DFT results

Si2CGe (No. 160) by DFT (PBE) → N(E) within ~0.2 eV of E_F 0.091 states/eV per atom
CuPtNiAl3 (No. 38) by DFT (r2SCAN) → N(E) within ~0.2 eV of E_F 0.202 states/eV per atom
PtNi3Al4 (No. 6) by DFT (PBEsol) → N(E) within ~0.2 eV of E_F 0.355 states/eV per atom
SnGe3 (P-4m2), +1% uniaxial strain along [110] by DFT (PBE) → N(E) within ~0.2 eV of E_F 0.051 states/eV per atom
Pd3Cu (No. 65) by rSCAN → N(E) within ~0.2 eV of E_F 1.024 states/eV per atom, average v_F 3.538 10⁵ m/s
ZrPtSi4 (No. 38), under 12 GPa pressure by WC → N(E) within ~0.2 eV of E_F 0.441 states/eV per atom
TiMoCN (No. 160) by PW91 → N(E) within ~0.2 eV of E_F 0.401 states/eV per atom, average v_F 5.116 10⁵ m/s
W5Mo3 (No. 3), under 16 GPa pressure by AM05 → N(E) within ~0.2 eV of E_F 0.487 states/eV per atom
Ti6IrAu (No. 200) by WC → N(E) within ~0.2 eV of E_F 1.221 states/eV per atom
Ti5CN4 (I4/m) by SCAN → N(E) within ~0.2 eV of E_F 0.374 states/eV per atom
Ni3Ag3Sn2 (No. 6), +2% isotropic strain within the (001) plane by DFT (PBEsol) → N(E) within ~0.2 eV of E_F 0.529 states/eV per atom, strain energy 7.327 meV atom⁻¹, direction-averaged in-plane stress σ_ip (positive for tension) 3.791 GPa
L12 Pd3Au (No. 221) by DFT (PBE) → N(E) within ~0.2 eV of E_F 1.319 states/eV per atom
TiReB (No. 69) by WC → N(E) within ~0.2 eV of E_F 0.409 states/eV per atom
GeIn2Te4, sheet, +0.75% biaxial strain in its plane by WC → N(E) within ~0.2 eV of E_F 0.227 states/eV per atom
ScLaBiRuO6 (No. 146) by BLYP → N(E) within ~0.2 eV of E_F 0.426 states/eV per atom, spin polarisation in the vicinity of the Fermi level -95.87 %, maximum atom-resolved spin moment 0.687 Bohr magnetons
HfTi2IrSi4 (Pm), +3% biaxial strain in the (001) plane, other dimensions held by LAK → N(E) within ~0.2 eV of E_F 0.466 states/eV per atom
Sn2PbSi (No. 25) by LAK (remark: doubtful) → N(E) within ~0.2 eV of E_F 0.083 states/eV per atom
NaCl-type scandium monophosphide by DFT (PBE) → N(E) within ~0.2 eV of E_F 0.128 states/eV per atom
MoPtNi (No. 44) by RPBE → N(E) within ~0.2 eV of E_F 0.718 states/eV per atom, average v_F 3.965 10⁵ m/s
ReFeAs (P-62m), at 10 GPa by DFT (PBEsol) → N(E) within ~0.2 eV of E_F 0.710 states/eV per atom, spin polarisation in the vicinity of the Fermi level 21.45 %, maximum atom-resolved spin moment 0.285 Bohr magnetons
CeLaCo2Si2 (No. 99) by DFT (r2SCAN) (remark: doubtful) → N(E) within ~0.2 eV of E_F 0.656 states/eV per atom, spin polarisation in the vicinity of the Fermi level 65.52 %
Pd2NiSn (No. 59) by WC → N(E) within ~0.2 eV of E_F 0.499 states/eV per atom
NiCoB2 (P21/m) by DFT (PBEsol) → N(E) within ~0.2 eV of E_F 0.494 states/eV per atom
Eu2GaAl3 (No. 166) by WC (remark: doubtful) → N(E) within ~0.2 eV of E_F 0.558 states/eV per atom, spin polarisation in the vicinity of the Fermi level 6.36 %
CsGaOSe (No. 25), under 1.5 GPa pressure by RPBE → N(E) within ~0.2 eV of E_F 0.160 states/eV per atom, average v_F 3.293 10⁵ m/s
Co3NiSiSn (P3m1) by DFT (PBEsol) → N(E) within ~0.2 eV of E_F 1.035 states/eV per atom, spin polarisation in the vicinity of the Fermi level -32.21 %, maximum atom-resolved spin moment 0.631 Bohr magnetons
FePd6Au (No. 123) by DFT-LDA → N(E) within ~0.2 eV of E_F 1.062 states/eV per atom, spin polarisation in the vicinity of the Fermi level -28.19 %, maximum atom-resolved spin moment 3.204 Bohr magnetons
V4C3N (No. 221) by DFT (PBEsol) → N(E) within ~0.2 eV of E_F 0.588 states/eV per atom
EuSnNP (No. 156) by DFT (PBE) → N(E) within ~0.2 eV of E_F 0.902 states/eV per atom, average v_F 1.562 10⁵ m/s, maximum atom-resolved spin moment 6.361 Bohr magnetons
MoRuN2 (No. 194) by DFT (PBEsol) → N(E) within ~0.2 eV of E_F 0.709 states/eV per atom
Cr2In (No. 139) by DFT-LDA → N(E) within ~0.2 eV of E_F 0.935 states/eV per atom, average v_F 2.818 10⁵ m/s
HfWMo2N4 (No. 10) by DFT (PBE) → N(E) within ~0.2 eV of E_F 0.452 states/eV per atom